DFT results

With optPBE-vdW, we obtain for a (001) slab of plattnerite (lead dioxide) (6.8 Å slab) an electron affinity of 6.86 eV.
With PET-OMat-S (machine-learned potential), we obtain for the (010) surface of Pd3NiZn2 (Cmmm) (19.0 Å film) a surface energy of 1.31 J/m2.
With r²SCAN, we obtain for S substituting for Br in Sr3AsClBr2 (P4/mmm) (1 in 8) a substitution energy of 1.59 eV.
Calculations on an Au dopant on an In site (Au(In)) (site 1 of 2) in indium vanadate-I (1-in-4 replacement) with r²SCAN+D3(BJ) (remark: doubtful) yield a theoretical widest gap near the Fermi level of 1.572 eV.
With HSEsol, we obtain for the (010) surface of Sc6Zn5Sn (Cmmm) (21.3 Å film) (remark: doubtful: it includes the strain energy of another functional's geometry) a surface energy of 1.64 J/m2.
With HSE12s, we obtain for a (010) thin film of PdMnTe₄ (~8 Å thick ({11-20} of the parent hexagonal lattice), outermost Mn replaced by Fe) a theoretical band gap of 0.00 eV.
With HSE, we obtain for Al₅CoY (P4/mmm) an elastic constant C33 of 224.3 GPa, an elastic constant C44 of 71.21 GPa and a Poisson's ratio (Hill average) of 0.187.
Calculations on a (100) slab of Ag₂Ba₄O (P2₁/m) (14.6 Å slab) with GGA-PBEsol yield a density of states within about 0.2 eV of the Fermi level of 0.696 states/eV per atom.
With r²SCAN+rVV10, we obtain for a neutral missing Ni atom (v(Ni)) (8-fold site) in Sn₂Zn₃Ni₂ (P6₃/mmc) (42 atoms per supercell, pure elements as reference) (remark: doubtful: it includes the strain energy of another functional's geometry) a formation energy of 1.40 eV.
Calculations on InCoTi₂ (C2/m) with WC yield a density of states within about 0.2 eV of the Fermi level of 0.879 states/eV per atom.
Calculations on the (11-20) surface of ThCu2P2 (P-3m1) (7.9 Å film) with r²SCAN yield a theoretical band gap of 0.50 eV.
With GGA-PBEsol, we obtain for Al₂Ga₃Y (P3̄m1) (remark: without LO-TO splitting) a highest zone-center phonon frequency of 269 cm-1.
Calculations on a (100) slab of Pd₈SbSe₂ (C2/m) (20.9 Å slab) with vdW-DF2 yield a density of states within about 0.2 eV of the Fermi level of 0.472 states/eV per atom.
Calculations on a neutral missing Ti atom (v(Ti)) in TaTiO₄ (P2₁/c) (36 atoms per supercell, pure elements as reference) with SevenNet-l3i5 (machine-learned potential) yield a formation energy of 2.62 eV.
Calculations on the (10-10) surface of LuAgSn (P63mc) (8.0 Å film) with GGA-PBEsol yield a theoretical band gap of 0.00 eV.
Calculations on a (001) slab of ordered Cd₀.₅Zn₀.₅GeO₃ (C2/c) (10.6 Å slab) with GGA-PBEsol yield a surface energy of 0.97 J/m2.